ZrIr2–Cd2SeTe(001) interface
functional: r2SCAN meta-GGA
interface energy: 1.06 J/m²

crystalline Mo3YC4 on amorphous ZrO2 with 2 O/nm² between them
functional: r2SCAN meta-GGA
remark: a learned potential made the glass; this method failed its lab check
effective work function: 3.723 eV

FeB4 on Ge(111)
functional: r²SCAN with HSE06 band edges
remark: this method failed its lab check
electron barrier: 0.63 eV
hole barrier: 0.03 eV

interface of GaP0.3125Sb0.6875 with In0.4375Al0.5625As on a (001) InP substrate
functional: HSE06 + spin-orbit coupling
hole barrier from the first layer into the second: 0.775 eV
calculated second layer's gap: 1.528 eV

Hf3Si2–ZnSe(110) interface
functional: r2SCAN meta-GGA
interface energy: 0.33 J/m²

V3Si–Si(111) interface, with segregated P
functional: r2SCAN meta-GGA
interface energy: 0.54 J/m²

P4/nmm LaOCl(001) on P4mm PbTiO3(100)
functional: r²SCAN+rVV10
work of separation: 0.63 J/m²
shortest distance across: 2.64 Å
interface dipole: -0.69 eV

Au(001)/zircon-type HfSiO4(100) interface
functional: r²SCAN+rVV10
spacing: 2.02 Å

Ga2AsP/a-Hf0.7Ga0.3O1.85 interface
functional: dielectric-dependent PBE0
remark: a learned potential made the glass; this method failed its lab check
calculated insulator gap: 5.968 eV

rock-salt MgO(100) on a tetragonal InGaP2(100) [zincblende (110)] substrate
functional: r²SCAN+rVV10
work of separation: 0.42 J/m²
shortest distance across: 2.31 Å
interface dipole: -1.13 eV

4H-CdBr2(0001) [4H polytype]/c-BN(110) stack
functional: r²SCAN+rVV10 with HSE06 band edges
valence offset (film less substrate): -0.05 eV
conduction offset (film less substrate): -1.95 eV

monoclinic Ni3Sn4(001) on a tetragonal AlInAs2(100) [zincblende (110)] substrate
functional: r²SCAN+rVV10
shortest distance across: 2.42 Å
interface dipole: -0.05 eV

TiO2(112) (I41/amd) on a cubic SiGe(110) substrate
functional: r²SCAN+rVV10
work of separation: 1.21 J/m²
shortest distance across: 1.65 Å
interface dipole: 0.28 eV

CdSe0.1875Te0.8125/CdTe on CdTe(001)
functional: HSE06 + spin-orbit coupling
electron barrier from the first layer into the second: 0.191 eV
hole barrier from the first layer into the second: -0.053 eV
calculated first layer's gap: 1.128 eV
calculated second layer's gap: 1.266 eV

S in place of Si at the interface of C54-TiSi2(111) on Si(001), 0.56×10¹⁴ per cm²
functional: r2SCAN meta-GGA
remark: an idealized interface; this method failed its lab check
segregation energy (from the interior of Si): -2.34 eV
segregation energy (from the interior of C54-TiSi2): -0.57 eV
shift of the electron barrier (doped less clean): 0.01 eV

PtGe2–β-Ga2O3(001) interface
functional: r²SCAN with HSE06 band edges
remark: this method failed its lab check
electron barrier: 1.12 eV
hole barrier: 3.06 eV

tetragonal VNi3(101) on a rhombohedral KSmS2(10-14) substrate
functional: r²SCAN+rVV10
remark: this method failed a lab check: work of separation
work of separation: 1.82 J/m²

Fd-3m Ge(100) on I-42d MgSiAs2(001), fit 2
functional: r²SCAN+rVV10
remark: this method missed its lab check
valence offset (film less substrate): 1.59 eV
conduction offset (film less substrate): 0.52 eV

Pt(001) on HfO2(001) (tetragonal zirconia structure)
functional: r²SCAN+rVV10 with HSE06 band edges
electron barrier: 2.67 eV
lab value: Pt on HfO2: Schottky barrier for electrons 3.3 eV (film, from band gap minus valence band offset, XPS)

tetragonal NbP(103) on a monoclinic Ta2O5(110) substrate
functional: r²SCAN+rVV10
shortest distance across: 2.11 Å
interface dipole: 0.32 eV

Cu(111)/anti-CdI2-type Ta2C(0001) interface
functional: r²SCAN+rVV10
work of separation: 4.48 J/m²
work of adhesion (at most twice the metal's surface energy): 3.71 J/m²
contact angle: 0 degrees
spacing: 2.15 Å

a-Al2O3–Bi3Ti interface
functional: r2SCAN meta-GGA
remark: a learned potential made the glass
work function of the parted electrode: 4.138 eV
unrelaxed work of separation: 0.223 J/m²

crystalline Ti3TaN4 on amorphous HfSiO4 with 2 O/nm² between them
functional: r2SCAN meta-GGA
remark: a learned potential made the glass; this method failed its lab check
effective work function: 4.902 eV

ZrGa–AlGaN2(0001) interface
functional: r2SCAN meta-GGA
interface energy: 0.91 J/m²